* hydroxylated monoclinic HfO2(-111), with 2.3 terminal OH and 2.3 bridging OH per nm², Co atom (bonded to N and 3 C) of intact adsorbed Co(CO)3(NO), coverage 0.76 per nm²: r²SCAN ΔSCF on r²SCAN+rVV10 geometries (remark: its lab check passed, but had no case like this; its calibration, in a metal, may not carry over; a bond of the surface opens; less sure for a transition metal in a compound) core-level Co 2p3/2 binding energy (from the vacuum level of the adsorbate-free surface, calibrated to one measured line) 786.07 eV
* clean (0001) surface of cobalt, surface Co atom (bonded to 9 Co, and to Ti of the adsorbate; 0.1 Å below the adsorbate-free surface's top heavy atom; one of 2 alike) beside the adsorbed product of the step TiCl3* → TiCl2* + Cl* (earlier: TiCl4 dissociates at its bond to Cl), coverage = 1.19/nm2: RPBE ΔSCF on r²SCAN+rVV10 geometries (remark: its lab check passed, but had no case like this; its calibration, in a metal, may not carry over; the product may have lower forms; about the mean of a spin-split line) core-level Co 2p3/2 binding energy (from the Fermi level, calibrated to one measured line) 778.37 eV